Calculated properties

Within r²SCAN+D3(BJ), BiSbS3 in Cm is found to have a calculated Eg (direct) of 0.876 eV.

Within PBEsol, InAl3As4 in Amm2 (-1.5% biaxial strain in the (010) plane, other dimensions held) is found to have a calculated Eg (direct) of 1.074 eV.